First-principles data

Li2CdGeSe2Te2 (Ama2) by DFT-PBEsol => atomic volume 28 Å³/atom
trigonal Zr₂HfSi₂ (P3m1, no. 156) by HSE12s => calculated energy band gap 0.0 eV
orthorhombic Zn₃Co₂Ti (Cmmm, no. 65) by DFT-r2SCAN => D(E) averaged from about 0.2 eV below to about 0.2 eV above EF 0.684 states/eV per atom, spin polarization ratio near the Fermi energy -42.53 %, largest local magnetic moment (spin contribution) 1.518 Bohr magnetons
orthorhombic RuW (Pmma, no. 51) by DFT-PBEsol => atomic volume 15 Å³/atom
tetragonal Cu₂Ni₉Fe (P4/mmm, no. 123) by WC => calculated energy band gap 0.0 eV
orthorhombic SnMgCSe (Amm2, no. 38) by MACE-MPA-0 (machine-learned potential) => bulk modulus B 70 GPa
tetragonal Pt₂CoSc₃ (P4/mmm, no. 123), under biaxial strain of +1.5% in the (001) plane, other dimensions fixed by DFT-PBEsol => mean NN distance 2.791 Å, minimum distance from Sc to its nearest neighbors 2.760 Å, longest Sc–neighbour distance in the first coordination sphere 3.271 Å
rhombohedral Ba₂SbBr (R3̄m, no. 166), in the unit cell of Ba₂BiBr by PBEsol+D3(BJ) (remark: doubtful: it relaxed to a cell whose proportions differ from the given one's by over 8%) => bulk modulus B 24 GPa